Simulation summary

* Si4GeC3 (space group P-43m), As substituting for Ge, 1 in 4: DFT (LDA) electronic density of states near the Fermi level (within about 0.4 eV) 0.048 states/eV per atom